At the HSEsol level, the (100) surface plane of O<sub>4</sub>SiTi [Cmmm] (15.7-Å-thick slab) shows an electron affinity of 6.34 eV.
According to r2SCAN+D3(BJ), OS<sub>2</sub>Sb<sub>2</sub> [C2/m] has a mean electron effective mass of 0.39 electron masses.
At the GFN1-xTB (tight binding) level, InGaAl10As12 [Amm2] shows a volume of 22.1 Å³ per atom.
According to MEAM (force field), the (001) surface plane of Pt2Mo-type Ni<sub>2</sub>V [Immm] (3.8-Å-thick slab) has a surface energy of 2.44 J/m².
According to DFT (PBEsol), HfS<sub>4</sub>Sn [Imma] has a mean electron effective mass of 0.26 electron masses.
At the r2SCAN+rVV10 level, Pb substituting for Al in AlBNP [P3m1] (1 in 9) (remark: doubtful: it includes the strain energy of another functional's geometry) shows a substitution energy of 4.83 eV.
According to optB88-vdW, a two-dimensional structure of Br<sub>3</sub>Cl<sub>3</sub>Ti<sub>2</sub> [Cm] (2-layer-thick film) (remark: doubtful) has a work function of 5.16 eV.
According to DFT (PBE), the (11-20) surface plane of GaSe [P6<sub>3</sub>/mmc] (13.4-Å-thick slab) has a mean distance to the nearest neighbour of 2.697 Å, a distance between the film's outermost nuclei of 11.58 Å and a shortest distance between two atoms of 2.503 Å.
According to DFT (PBEsol), the (010) surface of Ti3CN2 [Immm] (8.5 Å film) has a surface energy of 1.57 J/m².
According to r2SCAN meta-GGA, the Va<sub>Pt</sub><sup>0</sup> defect in CuAu-type NiPt (32-atom host supercell, Pt-rich regime) (remark: doubtful: it includes the strain energy of another functional's geometry) has a formation energy of 1.98 eV.
At the MACE-MPA-0 (machine-learned potential) level, Co<sub>4</sub>La<sub>3</sub>Sn<sub>13</sub> [Pm-3n] shows a formation energy of -0.41 eV per atom.
At the r2SCAN meta-GGA level, the Va<sub>O</sub><sup>0</sup> defect (site 6 of 8) in HfO<sub>8</sub>Ti<sub>2</sub>V [Pm] (24-atom simulation cell) shows a mean outward shift of the defect site's first shell of neighbours of -0.007 Å and a largest shift of a host atom of 0.211 Å.
At the PBE0@PBE level, the (010) surface of Ge5SSeTe3 [Cm] (8.2 Å film) shows a calculated smallest direct gap of 1.987 eV.
According to DFT (PBE), the (001) surface plane of orthorhombic GeNi (11.7-Å-thick slab) has a work function of 4.40 eV.
According to DFT (PBEsol), the Cd<sub>Li</sub> defect in GaLiSe<sub>2</sub> [P-4m2] (1/8 substitution) has a lattice constant a of 3.966 Å, a lattice constant c of 6.003 Å, a mean distance from the doped site to its 4 nearest neighbours of 2.618 Å and a change in volume per atom of 2.429 %.
According to PBE+D3(BJ), a two-dimensional structure of GeSSe<sub>7</sub>Sn<sub>3</sub> [Pm] (2-layer-thick film) (remark: doubtful) has an electron affinity of 5.52 eV.
At the PET-OMAD-S (machine-learned potential) level, the Va<sub>Sb</sub><sup>0</sup> defect in AlInNSb [R3m] (pure-element reservoirs, 28-atom supercell) shows a formation energy of 0.53 eV.
According to DFT (PBE), the (100) surface plane of GeMoSi [Pmn2<sub>1</sub>] (3.4-Å-thick slab) has a work function of 4.47 eV.
At the LAK level, AlInO3 [R3c] (remark: doubtful: it includes the strain energy of another functional's geometry) shows a formation energy of -2.60 eV per atom.
At the HSE06@PBE level, the (100) surface plane of GeN<sub>2</sub>OSi [P2<sub>1</sub>] (14.3-Å-thick slab) shows an electron affinity of 3.02 eV.
According to HSE06@PBE, the (010) surface plane of Al<sub>2</sub>As<sub>2</sub>GaP [Imm2] (6.0-Å-thick slab) has an electron affinity of 4.64 eV.
At the SCAN level, NiAs-type AlAs [P63/mmc] shows a density of states within about 0.4 eV of the Fermi level of 0.176 states/eV per atom.
At the DFT (PBE) level, the (110) surface plane of InP (10.5-Å-thick slab) shows an electron affinity of 4.13 eV. As measured, the (110) surface of InP (F-43m) has an electron affinity of 4.38 eV (single crystal, (110) face, photoelectric threshold minus gap).
According to r2SCAN meta-GGA, the (11-20) surface plane of AsCd<sub>2</sub>Cl [R3m] (4.4-Å-thick slab) has an electron affinity of 3.54 eV.